Simulation summary

## single Mg atom on bicrystalline freestanding monolayer h-BN, 21.8° tilt boundary, 5-7 ring structure with B-B bonds
HSE06+rVV10 on r2SCAN+rVV10 geometries results
remark: not checked against measurements
energy barrier for penetration through the sheet from above, measured from the landing site: 4.86 eV
bottom-to-top penetration barrier (E$_b$) from the as-landed adsorbed state: 4.83 eV

## one Cs atom on free-standing graphene with a divacancy whose 4 rim atoms each carry one H
rev-vdW-DF2 on r2SCAN+rVV10 geometries results
remark: not checked against measurements
through-sheet diffusion barrier from where the atom lands: 7.62 eV